Computed values

According to r2SCAN, the Si-Si pair (Si_La–Si_La) in hexagonal La2O3 (charge state 0) (remark: such values missed their lab check, which had only other elements) has a lanthanum 3d initial-state core-level shift (CLS) in binding energy with respect to the pristine crystal, for the one atom with the lower value among 2 inequivalent types 3.4 Å from the center of the defect of -0.01 eV, an initial-state La 3d core-level binding energy shift relative to the pristine crystal for an atom 3.4 Å from the defect center (higher value of 2 inequivalent site types at that distance) of 0.05 eV, a mean La 3d BE shift vs. defect-free bulk in the initial-state approximation (2 atoms 4.7 Å from the defect centre, lower-valued of 2 groups at this distance) of 0.05 eV and a La 3d BE(defective) − BE(pristine), initial state only, 2-atom mean for the higher-valued of 2 kinds of site at 4.7 Å from the defect centre of 0.09 eV.

At the rev-vdW-DF2 level, the dissociation of adsorbed CHCHO into adsorbed CHCO and H on Ir(100) (remark: the saddle has no imaginary mode on a rigid slab; the saddle is mainly another motion than the bond's breaking) shows a C-H bond length in the transition state (breaking bond) of 1.14 Å, a net adsorbate charge at the transition state from Bader analysis of -0.52 e and a ZPVE correction to the forward barrier height of -0.08 eV.

At the PBEsol ΔSCF on r²SCAN+rVV10 geometries level, an F atom (bonded to C; F-C 1.32 Å; one of 2 alike) of intact adsorbed hexafluoroacetylacetone (enol) on bare, unpassivated (001) surface of the monoclinic polymorph of HfO2 (areal coverage of 0.95 per square nanometer) (remark: its lab check passed, but had no case like this; the surface is metastable, as it has a lower form; at best metastable, as a reacted form is lower; a bond of the surface opens) shows a binding energy E_b of the fluorine 1s level with respect to the vacuum level of the surface without adsorbates (calibrated to one measured line) of 694.21 eV.

At the PBEsol on HSE06 geometries level, the N-vacancy pair (N_O–V_Y) in C-type Y2O3 (charge 0, spin 1, on the Y site with 6 O at a mean 2.28 Å, about C1 symmetry, nucleus: Y with 5 O at 2.18 to 2.31 Å and 1 N at 2.75 Å, 2.75 Å from the atom with the most spin) shows an atomic spin population (Voronoi partitioning) of 0.025 electrons.

According to PBEsol, diffusion of the substitutional Cl–Ru-vacancy pair along the Σ3 (112)[1-10] STGB of CsCl-type RuAl (remark: not checked against measurements; a path might leave an antisite behind) has a migration energy along [1-10] of 2.98 eV, a migration energy along [11-1] of 3.28 eV, an excess migration barrier over bulk for the easiest direction of 0.62 eV and a migration barrier in the easiest direction minus the bulk's, plus the segregation energy of -0.96 eV.

According to ωB97M-V/SMD//B3LYP-D4, the second intermediate in the aqueous cleavage of the Ga-As bond of Ga(OH)2(H2O)-AsH2 (a cluster model of GaAs) by HF (1 further explicit water, etchant at 1 mol/L, a path on which the metal first binds the new group; at this point: with the bond whole and a new group other than water on the metal) has a Wiberg bond index of the Ga–As bond to the leaving group of 0.68, a net atomic charge of the gallium centre from intrinsic atomic orbitals of 1.25 e, a leaving-arsenic IAO charge of 0.39 e and a Wiberg bond index of the newly formed Ga–F bond of 0.57.

At the r²SCAN+rVV10//rev-vdW-DF2 level, the decomposition Mo((CH3)3CN)2(N(CH3)2)2(a) → Mo((CH3)3CN)2(CH3NCH2)(N(CH3)2)(a) + H(a) on pre-covered Mo(110), 4.6 CO nm⁻² (1.75 nm² surface supercell) (remark: the same calculation in rev-vdW-DF2 missed its lab check on clean surfaces' barriers) shows a reaction barrier measured from the adsorbed reactant of 0.49 eV and a TS energy shift, covered minus clean surface, gas-referenced of 0.22 eV.

According to ωB97M-V//ωB97X-D3(BJ), the gas-phase formation of SiH3OCH3 and CH3OH from SiH2(OCH3)2 and H2 by protonolysis has an Eckart tunneling correction factor for the highest transition state at 100 °C of 2.4, an Eckart tunneling correction factor for the highest transition state at 200 °C of 1.7, an Eckart tunneling correction factor for the highest transition state at 300 °C of 1.4 and an Eckart tunneling correction factor for the highest transition state at 400 °C of 1.3.

According to LAK on r²SCAN geometries, an In atom (bonded to 6 O; 3.96 Å from the defect) at interstitial H (charge +1; as a hydroxyl; nearest metals In at 2.6 Å, In at 2.7 Å, In at 3.1 Å, In at 3.3 Å and In at 3.4 Å) in amorphous In2O3 (remark: such values missed their lab check, which had only other elements; a learned potential made the glass; includes a lasting rearrangement of the glass) has a ¹¹⁵In NMR quadrupolar coupling parameter C_Q of -181 MHz.

According to r²SCAN+rVV10//rev-vdW-DF2, Ni(Me-amd)2 adsorbed on Ni/Si-terminated NiSi(010) (axes b < a < c) (Me-amd: N,N'-dimethylacetamidinate) (remark: the same calculation in rev-vdW-DF2 missed its lab check; the surface itself rearranges; some starts fell apart, so it may be short-lived) has a ΔE_ads (negative for stable adsorption) of -5.52 eV and a formation energy referenced to solid Ni and gas-phase CH4, NH3 and H2 of 6.18 eV.

At the transition-state theory on rev-vdW-DF2//r²SCAN+rVV10 level, the etch step (*Ge)2(*GeH)Ge• + C2F6(g) → (*Ge)2(*GeH)GeF + CF3(CF2)(g) (the dangling bond taking F from C2F6) on H-terminated Ge(100)-(2×1) (one H per dimer atom) (1.28 nm² supercell) (remark: r2SCAN+rVV10 missed its lab check on barriers; semilocal DFT tends to lower or remove radicals' barriers) shows a log10 reaction rate (s⁻¹ per free site, from gas, 1 Torr, 25 °C) of -12.8, a log10 reaction rate (s⁻¹ per free site, from gas, 1 Torr, 250 °C) of -6.2, a log10 reaction rate (s⁻¹ per free site, from gas, 1 Torr, 600 °C) of -2.4, a log10 of the rate constant in s⁻¹ for passage from the adsorbed state through the TS at 25 °C of -4.8 and a log10 of the rate constant in s⁻¹ for passage from the adsorbed state through the TS at 250 °C of 3.0.

At the r²SCAN with semicore states level, an O atom (bonded to 1 In and 2 Ga at 1.86 to 2.08 Å) in amorphous In-Ga oxide (In:Ga = 1:2) (defect-free, quenched sample 4) (remark: such values missed their lab check; a learned potential made the glass) shows a C_Q(¹⁷O) of 4.16 MHz.

According to RPBE//rev-vdW-DF2, atomic I on Si-terminated tetragonal MoSi2(112) with 1.8 C6H6 per nm² preadsorbed (1.65 nm² surface supercell) (remark: the same calculation in rev-vdW-DF2 missed its lab check on clean surfaces; an adsorbed state may be short-lived) has a ΔE_ads (negative for stable adsorption) of -2.09 eV.

According to DD-PBE0 on HSE06 geometries, an Au substitutional on Ga in zincblende GaP (charge -1, spin 1/2, about Cs symmetry, nucleus: Ga with 4 P at 2.32 to 2.37 Å, 5.95 Å from the atom with the most spin) has an atomic spin population (Voronoi partitioning) of 0.010 electrons.

According to PBEsol, molybdenum atoms randomly occupying titanium lattice sites in TiN (titanium nitride) (Fm-3m) (Ti-site fraction 24%, overall site fraction 12.0/100) has a root mean square deviation (RMSD) of atomic positions from the lattice sites of 0.10 Å and a largest principal strain against the perfect crystal at equal volume, in any cell, uncertain by up to 2 points of 0.3 %.

At the PBEsol on HSE06 geometries level, a Cr substitutional on Ti in rutile TiO2 (P42/mnm) (charge +1, spin 1/2, about C1 symmetry, nucleus: Cr with 6 O at 1.62 to 2.25 Å, part of the defect and with the most spin) shows an atomic spin population (Voronoi partitioning) of 0.986 electrons.